| Crystal | Space group | System | Method | Average isomer shift relative to Ir metal [mm/s] |
|---|---|---|---|---|
| tetragonal MnNiIr6 | P4/mmm, #123 | Ir-193 Mossbauer data | r2SCAN | 0.42 |
| Mg2Ir5AlB2 | P4/mbm | 193Ir Mössbauer spectrum | r2SCAN | -0.35 |
| tetragonal La2TaIr4Ge3 | P-4m2, #115 | Ir-193 Mossbauer data | r2SCAN | 0.38 |
| Sr3Ni2Ir7 | R-3m | 193Ir Mössbauer spectrum | r2SCAN | 1.28 |
| cubic V3Ir4Al8 | Pm-3m, #221 | Ir-193 Mossbauer data | r2SCAN | 0.52 |
| orthorhombic BaSrIr2 | Amm2, #38 | Ir-193 Mossbauer data | r2SCAN | 2.59 |
| Sr11Ir4O24 | I41/a | 193Ir Mössbauer spectrum | r2SCAN | 1.39 |
| tetragonal La2Ir3PtGe4 | P-4m2, #115 | Ir-193 Mossbauer data | r2SCAN | 0.21 |
| Ti2MnIr2AuAl2 | P-4m2 | 193Ir Mössbauer spectrum | r2SCAN | 0.86 |
| tetragonal Ti2CoIr9 | P4/mmm, #123 | Ir-193 Mossbauer data | r2SCAN | 0.62 |
| tetragonal Ti2FeNiIr2Al2 | P-4m2, #115 | Ir-193 Mossbauer data | r2SCAN | 1.29 |
| orthorhombic Ba4RuIr2O10 | Cmc21, #36 | Ir-193 Mossbauer data | r2SCAN | -1.12 |
| orthorhombic Y2Zr5Ir3 | Cmc21, #36 | Ir-193 Mossbauer data | r2SCAN | 2.39 |
| orthorhombic MgIr | Cmmm, #65 | Ir-193 Mossbauer data | r2SCAN | 0.04 |
| trigonal MgIr2Zn3Ge2 | P3m1, #156 | Ir-193 Mossbauer data | r2SCAN | 0.22 |
| tetragonal LaIr2GaSi | P4/nmm, #129 | Ir-193 Mossbauer data | r2SCAN | 0.63 |
| orthorhombic CoIr5 | Amm2, #38 | Ir-193 Mossbauer data | r2SCAN | 0.16 |
| monoclinic VNiIr | Cm, #8 | Ir-193 Mossbauer data | r2SCAN | 1.35 |
| triclinic IrP2O7 | P-1, #2 | Ir-193 Mossbauer data | r2SCAN | -1.51 |
| hexagonal YIr6Ge3Si | P-6m2, #187 | Ir-193 Mossbauer data | r2SCAN | -0.89 |
| Ba2BiIr3O12 | C2/m | 193Ir Mössbauer spectrum | r2SCAN | 0.41 |
| tetragonal Mg2MnIr5B2 | P4/mbm, #127 | Ir-193 Mossbauer data | r2SCAN | -0.12 |
| monoclinic RhIr2B2 | P21/m, #11 | Ir-193 Mossbauer data | r2SCAN | -0.53 |
| orthorhombic Zr3Ir2Cu | Cmmm, #65 | Ir-193 Mossbauer data | r2SCAN | 1.77 |
| monoclinic WCr5Ir6 | P2/m, #10 | Ir-193 Mossbauer data | r2SCAN | 1.07 |
| tetragonal La2Ir3AlSi4 | P-4m2, #115 | Ir-193 Mossbauer data | r2SCAN | 0.70 |
| monoclinic Mo2Ni3Ir4 | C2/m, #12 | Ir-193 Mossbauer data | r2SCAN | 0.95 |
| tetragonal HfRuIr6 | P4/mmm, #123 | Ir-193 Mossbauer data | r2SCAN | 0.44 |
| tetragonal Ta3Ir4Al | P4/mmm, #123 | Ir-193 Mossbauer data | r2SCAN | 0.66 |
| hexagonal SrIr4Ga6 | P-6m2, #187 | Ir-193 Mossbauer data | r2SCAN | 0.51 |
| Sr2LaIr9 | R-3m | 193Ir Mössbauer spectrum | r2SCAN | 1.02 |
| tetragonal Zr2MnCoIr2Al2 | P-4m2, #115 | Ir-193 Mossbauer data | r2SCAN | 0.97 |